Simulation summary

V4TiC5 in #166, +2% (0001) biaxial strain, out-of-plane dimension fixed by r2SCAN -> calculated band gap 0.00 eV
thallium bismuth disulfide (TlBiS2) in #160 by TM -> calculated band gap 0.63 eV; vs experiment: TlBiS2 (R-3m): band gap = 0.4 eV
zinc monoselenide (ZnSe) in #186, uniaxial [11-20] strain of -0.8% by HISS -> calculated band gap 2.94 eV; vs experiment: unstrained ZnSe (sphalerite, F-43m): band gap = 2.58 eV (at Γ)
Mg3Al2S6 in #146 by r2SCAN0 -> calculated band gap 5.23 eV
double perovskite BaNdMn2O6 by r2SCAN -> calculated band gap 0.00 eV
Fe3Mn2Pt4Ag3 in #10 by HSE06 -> calculated band gap 0.00 eV
Ru4AgPt3Al8 in #139 by WC -> calculated band gap 0.00 eV
verbeekite (palladium diselenide) by HSE06+D3(BJ) -> calculated band gap 0.59 eV; vs experiment: PdSe2 (Pbca): band gap = 0.4 eV (thermal gap)
HfMoSiC3 in #156 by SCAN -> calculated band gap 0.00 eV
ThCu2Sb2 in #164, (0001) in-plane biaxial strain of +1.5% by OFR2 -> calculated band gap 0.00 eV
CsKWBr6 in #216 by HISS -> calculated band gap 0.00 eV
Ge2Sb4SeTe7 in #6, [010], [001] shear strain component = +2.25% by HSE06 -> calculated band gap 0.38 eV
HfSnO4 in #31, +3% strain along [001], no Poisson relaxation by HSE06@PBE -> calculated band gap 3.82 eV
Co3CuAg4 in #156 by PBEsol+DMFT -> calculated band gap 0.00 eV
InGeTe3 in #162, (0001) in-plane biaxial strain of +1% by HSE06 -> calculated band gap 0.82 eV
C14H30Cl2N4O8 in #1, under 2 GPa pressure by M05-2X -> calculated band gap 8.88 eV
Pd5Cu4 in I4/mmm, +1% biaxial strain in the (100) plane by PBEsol -> calculated band gap 0.00 eV
C2I4O2Pt2 in #15 by HSE06+D3(BJ) -> calculated band gap 2.63 eV
MgCd3SeTe3 in #156 by PBEsol -> calculated band gap 0.54 eV
SnPt2S4Se2 in P3m1, +1.5% biaxial strain in the (0001) plane by HSE06+D3 -> calculated band gap 1.03 eV
Ag2ZnSnS3Te in #8, [100], [010] shear strain component = +4.5% by MS2 -> calculated band gap 0.25 eV
CrV3P4 in #6, +2% (001) biaxial strain, out-of-plane dimension fixed by HSEsol -> calculated band gap 0.00 eV
V3C in Pmmn by PBEsol -> calculated band gap 0.00 eV
Pb2ZnHgTe4 in #10 by HSE06 -> calculated band gap 0.00 eV
MoCu5 in #189, fixed MoPd5 cell by optB88-vdW -> calculated band gap 0.00 eV
SnPtO4 in #10 by WC -> calculated band gap 0.84 eV
Ba2NiPtSe6 in P-3m1 by r2SCAN -> calculated band gap 0.00 eV
In2ZrBr6 in P-31m, at 3 GPa by rev-vdW-DF2 -> calculated band gap 1.03 eV
BaAuAlF6 in P312, at 1.5 GPa by DSH -> calculated band gap 6.42 eV
cobalt dinitride (CoN2) in #58 by HSE12 -> calculated band gap 0.00 eV
C6H18B3Cl6N3Si3 in R3c by DD-RSH-CAM -> calculated band gap 8.90 eV
WTaMoCo5 in #8 by HSE06 -> calculated band gap 0.00 eV